Calculated properties

wurtzite aluminum nitride, N_{Al}, charge -2, spin 1, about Cs symmetry, nucleus: N with 3 Al at 1.79 to 1.80 Å, 2.76 Å from the atom with the most spin, mean of 2 alike by r2SCAN on HSE06 geometries (remark: in a test radical the isotropic part was over 25% off the all-electron value) → ¹⁴N isotropic hyperfine coupling constant 7.18 MHz, b(¹⁴N) in A∥ = a + 2b 1.76 MHz
wurtzite gallium nitride, V_{Ga}–V_{N} complex, charge +1, spin 1/2, about C1 symmetry, nucleus: N with 3 Ga at 1.92 to 1.93 Å, with the most spin by HSE06 → ¹⁴N isotropic hyperfine coupling constant 37.5 MHz, b(¹⁴N) in A∥ = a + 2b 38.3 MHz, quadrupolar coupling constant C_Q for nitrogen-14 4.18 MHz, EFG asymmetry (V_xx − V_yy)/V_zz 0.06, local spin population from Voronoi analysis 0.845 electrons, atomic s spin population ρ_s (PAW sphere) 0.024 electrons
beta-silicon nitride, N_{i}, charge 0, spin 1/2, about Cs symmetry, nucleus: N with 1 N at 1.31 Å and 2 Si at 1.70 to 1.75 Å, part of the defect, 1.31 Å from the atom with the most spin by PBEsol on HSE06 geometries → ¹⁴N isotropic hyperfine coupling constant 6.28 MHz, b(¹⁴N) in A∥ = a + 2b 18.9 MHz, local spin population from Voronoi analysis 0.357 electrons
sinoite (disilicon dinitride oxide), C_{N}, charge 0, spin 1/2, about C1 symmetry, nucleus: N with 3 Si at 1.72 to 1.73 Å, 2.82 Å from the atom with the most spin by r2SCAN on HSE06 geometries (remark: in a test radical the isotropic part was over 25% off the all-electron value) → ¹⁴N isotropic hyperfine coupling constant 8.08 MHz, b(¹⁴N) in A∥ = a + 2b 1.87 MHz
boron nitride (BN) (F-43m, no. 216), B_{i}, charge +2, spin 1/2, about C3v symmetry, nucleus: N with 4 B at 1.50 to 1.59 Å, 2.49 Å from the atom with the most spin, mean of 3 alike by PBEsol on HSE06 geometries (remark: this charge is never the stable one) → ¹⁴N isotropic hyperfine coupling constant 8.80 MHz, b(¹⁴N) in A∥ = a + 2b 1.25 MHz, quadrupolar coupling constant C_Q for nitrogen-14 0.41 MHz, local spin population from Voronoi analysis 0.023 electrons
baddeleyite-type hafnium oxide, Si_{Hf}–N_{i} complex, charge 0, spin 1/2, about C1 symmetry, nucleus: N with 1 O at 1.33 Å, 1 Si at 1.87 Å and 2 Hf at 2.32 to 2.77 Å, part of the defect and with the most spin by PBEsol on HSE06 geometries (remark: this charge is never the stable one) → ¹⁴N isotropic hyperfine coupling constant 17.4 MHz, b(¹⁴N) in A∥ = a + 2b 33.0 MHz, quadrupolar coupling constant C_Q for nitrogen-14 -4.82 MHz, local spin population from Voronoi analysis 0.642 electrons